DFT results

Ba2 O6 Sn1 Ti1 (P4/mmm), using the Ba2ZrSnO6 cell parameters | PBEsol | G_VRH: 82.92 GPa | polycrystalline Young's modulus (Hill): 199.7 GPa | elastic stiffness c11: 202.9 GPa | elastic stiffness c12: 64.99 GPa | elastic stiffness c13: 65.97 GPa
SrAuBi (P63/mmc) | PBEsol | G_VRH: 25.17 GPa | polycrystalline Young's modulus (Hill): 64.26 GPa | elastic stiffness c11: 118.6 GPa | elastic stiffness c12: 62.26 GPa | elastic stiffness c13: 19.54 GPa | elastic stiffness c33: 50.89 GPa